compound, symmetry, method, calculated smallest direct gap [eV]
tetragonal ScPS4, I-4, GW (G0W0@PBE), 2.959